DFT results

| crystal | space group | functional | result | expt. |
|---|---|---|---|---|
| Cu2 Hg2 O5 Sn1 | P1, triclinic | r²SCAN+rVV10 | density 8.94 g/cm³; energy above competing phases 69 meV/atom; cohesive energy 3.67 eV/atom; states at Fermi level 0.05 per eV per atom | - |
| Al2 O5 Sr2 | C2/c, monoclinic | r2SCAN | density 4.20 g/cm³; energy above competing phases 43 meV/atom; cohesive energy 5.99 eV/atom | - |
| Ge2 Mo1 O7 | P21/c, monoclinic | r²SCAN+rVV10 | density 5.73 g/cm³; energy above competing phases 49 meV/atom; cohesive energy 5.34 eV/atom | - |
| As2 Cr1 Sn1 Sr1 | P4/nmm, tetragonal | r2SCAN | density 5.21 g/cm³; energy above competing phases 184 meV/atom; cohesive energy 3.37 eV/atom; states at Fermi level 0.43 per eV per atom | - |
| Ni1 Te5 Zn3 | P3, trigonal | r²SCAN+rVV10 | density 6.09 g/cm³; energy above competing phases 49 meV/atom; cohesive energy 2.89 eV/atom; states at Fermi level 0.23 per eV per atom | - |
| B1 Ni2 | I4/mcm, tetragonal | r2SCAN | density 8.32 g/cm³; energy above competing phases -20 meV/atom; cohesive energy 5.45 eV/atom; states at Fermi level 0.57 per eV per atom | density 7.9 g/cm³ (CuAl2 type) |
| Os1 Te3 Tm4 | I4/mmm, tetragonal | r²SCAN+rVV10 | density 9.36 g/cm³; energy above competing phases 164 meV/atom; states at Fermi level 0.62 per eV per atom | - |
| As2 In4 Se3 | P21, monoclinic | r²SCAN+rVV10 | density 5.45 g/cm³; energy above competing phases 13 meV/atom; cohesive energy 3.28 eV/atom | - |
| Ba2 Cu1 Ta1 Te5 | Pm, monoclinic | r2SCAN | density 6.15 g/cm³; energy above competing phases 80 meV/atom; cohesive energy 4.09 eV/atom; states at Fermi level 0.27 per eV per atom | - |
| Ag2 Fe1 Mg1 | I4/mmm, tetragonal | r2SCAN | density 7.57 g/cm³; energy above competing phases 210 meV/atom; cohesive energy 2.94 eV/atom; states at Fermi level 0.42 per eV per atom | - |
| Be2 Cu2 Ge1 O5 | Cc, monoclinic | r2SCAN | density 4.86 g/cm³; energy above competing phases 82 meV/atom; cohesive energy 5.17 eV/atom | - |
| Mo1 O5 Sc2 | C2/m, monoclinic | r2SCAN | density 4.89 g/cm³; cohesive energy 6.63 eV/atom | - |
| As2 Se5 Si1 | P21/c, monoclinic | r2SCAN | density 4.15 g/cm³; energy above competing phases 8 meV/atom; cohesive energy 3.16 eV/atom | - |
| Cs2NiO3 | Pbcm | r2SCAN | density 4.08 g/cm³; energy above competing phases 8 meV/atom; cohesive energy 3.69 eV/atom | - |
| Cs2SrTe2 | Ibam | r2SCAN | density 3.71 g/cm³; energy above competing phases 75 meV/atom; cohesive energy 3.03 eV/atom | - |
| Ge1 Nb1 O6 Sc1 | P-1, triclinic | r2SCAN | density 5.26 g/cm³; energy above competing phases 54 meV/atom; cohesive energy 6.28 eV/atom | - |